First-principles data

compound  space group  system  method  lattice constant a [Å]  lattice constant b [Å]  lattice constant c [Å]  density [g/cm³]  mean distance to the nearest neighbour [Å]  shortest distance from Ni to its first shell of neighbours [Å]
Cr5NiTe8  No. 10  biaxially strained by -0.5% in the (001) plane  GGA-PBEsol  6.711  3.872  11.80  7.255  2.659  2.639